Computed values

Calculations on a 180° domain wall on the (010) plane of Pca2_1 HfO₂ (with the tetragonal pattern reversed and the polar layers shifted by half a cell, at -3% biaxial strain across the polar axis) with HSE06 on r2SCAN+rVV10 geometries (remark: not checked against measurements; the cell's two walls differ) yield a wall energy of 312.5 mJ/m² and a barrier for the whole wall to move one step (with oxygen staying in its cation tetrahedron) of 304.3 mJ/m².
With LAK + defect scattering theory, we obtain for Ru vacancy in RuAl [Pm-3m] (remark: not checked against measurements) a residual resistivity in the dilute limit of 6.24 μΩ cm per at.%.